DFT results

At the r2SCAN+rVV10 level, a film of cubic Si (111) on rhombohedral InSe (0001) shows a shortest distance across of 2.33 Å.
At the r2SCAN+rVV10 level, I4/mcm Co2B(101) on Fd-3m Ge(100) shows a shortest distance across of 2.20 Å and an interface dipole of -0.06 eV.
At the r2SCAN+rVV10 level, a film of rhombohedral PdCoO2 (0001) on orthorhombic Ta3N5 (001) shows a shortest distance across of 2.02 Å and an interface dipole of 0.64 eV.
According to r2SCAN+rVV10, a film of cubic BaMoO3 (100) on cubic InAs (100) has a shortest distance across of 2.50 Å and an interface dipole of -1.27 eV.
At the r2SCAN+rVV10 level, P63/mmc Tc(10-11) on Pm-3m Sr3BiN(100) shows a shortest distance across of 2.09 Å and an interface dipole of 3.13 eV.
According to r2SCAN+rVV10, a film of cubic C (110) on sillenite Bi12GeO20 (110) has a shortest distance across of 1.36 Å.
According to r2SCAN+rVV10, a film of cementite-type Cr3C (010) on rhombohedral SrCN2 (11-20) has a shortest distance across of 1.92 Å and an interface dipole of 2.63 eV.
According to r2SCAN+rVV10, a film of anti-ThCr2Si2-type Gd2BiO2 (103) on orthorhombic SrGd2O4 (001) has a shortest distance across of 2.17 Å and an interface dipole of 0.84 eV.
At the r2SCAN+rVV10 level, a film of CrB-type TaB (111) on trigonal Ge2As2Te5 (0001) shows a shortest distance across of 2.33 Å and an interface dipole of 0.11 eV.
At the r2SCAN+rVV10 level, a film of cubic YZn (110) on cubic ZnSe2 (110) shows a shortest distance across of 2.39 Å and an interface dipole of -0.44 eV.
According to r2SCAN+rVV10, a film of hexagonal PtSn (10-10) on orthorhombic KCuO2 (110) has a shortest distance across of 2.19 Å and an interface dipole of 1.81 eV.
According to r2SCAN+rVV10, a film of cubic Cu3Au (111) on orthorhombic AlGaN2 (010) [wurtzite (10-10)] has a shortest distance across of 2.02 Å and an interface dipole of 0.33 eV.